monoclinic SiSn (Cm, No. 8), neutral Si on the Sn site (site 3 of 5), periodic cell with 30 atoms
functional: LAK
average DOS within approximately ±0.4 eV of the Fermi level: 0.040 states/eV per atom

SnGe3 (P3m1), neutral H interstitial, 32-atom cell
functional: DFT (LDA)
average DOS within approximately ±0.4 eV of the Fermi level: 0.171 states/eV per atom

cubic RuReTi₂ (Fm3̄m, No. 225), Cr substitutional on Re, substituted fraction x = 1/8
functional: DFT-PBE
average DOS within approximately ±0.4 eV of the Fermi level: 0.605 states/eV per atom
spin polarization near the Fermi level: -6.95 %
net magnetic moment of the simulation cell (spin only): 3.122 μ_B
maximum atom-resolved spin moment: 2.496 μ_B

tetragonal barium iron niobate (P4/mmm, No. 123)
functional: WC
remark: not the ground state
average DOS within approximately ±0.4 eV of the Fermi level: 0.229 states/eV per atom
spin polarization near the Fermi level: -39.31 %
maximum atom-resolved spin moment: 3.373 μ_B